{"compound": "elpasolite cesium sodium yttrium fluoride", "space_group": "Fm-3m", "system": "at a temperature of 300 K", "method": "r²SCAN", "frequency at 50% cumulative lattice thermal conductivity for 100 nm grains [cm⁻¹]": 46, "frequency at 90% cumulative lattice thermal conductivity for 100 nm grains [cm⁻¹]": 189}
{"compound": "AlO3Sb", "space_group": "R-3", "system": "at a temperature of 600 K", "method": "r2SCAN+rVV10", "frequency at 50% cumulative lattice thermal conductivity for 100 nm grains [cm⁻¹]": 80, "frequency at 90% cumulative lattice thermal conductivity for 100 nm grains [cm⁻¹]": 329}
{"compound": "O2RbY", "space_group": "R-3m", "system": "at a temperature of 300 K", "method": "r²SCAN", "frequency at 50% cumulative lattice thermal conductivity for 100 nm grains [cm⁻¹]": 110, "frequency at 90% cumulative lattice thermal conductivity for 100 nm grains [cm⁻¹]": 277}
{"compound": "Cu3F4K2O12P4", "space_group": "P21/c", "system": "at a temperature of 300 K", "method": "r²SCAN", "frequency at 50% cumulative lattice thermal conductivity for 100 nm grains [cm⁻¹]": 39, "frequency at 90% cumulative lattice thermal conductivity for 100 nm grains [cm⁻¹]": 239}